Computed values

formula & space group & method & result \\
\hline
Cu2HgSiSe2S2 & Fmm2 & r2SCAN meta-GGA & second-order elastic constant C11 108 GPa; second-order elastic constant C12 37.1 GPa; second-order elastic constant C13 61.0 GPa; second-order elastic constant C22 133 GPa; second-order elastic constant C23 58.0 GPa; second-order elastic constant C33 90.3 GPa \\
Ca2Ge2Si & C2/m & r2SCAN meta-GGA & second-order elastic constant C46 1.1 GPa \\
AlAu₂Te₃ & Cc, monoclinic & r2SCAN+rVV10 & second-order elastic constant C46 -4.5 GPa \\
VCrS₃ & P2₁/m, monoclinic & r2SCAN meta-GGA & second-order elastic constant C44 55.8 GPa; second-order elastic constant C55 41.6 GPa; second-order elastic constant C66 46.8 GPa; second-order elastic constant C15 -2.9 GPa; second-order elastic constant C25 6.7 GPa; second-order elastic constant C35 19.1 GPa \\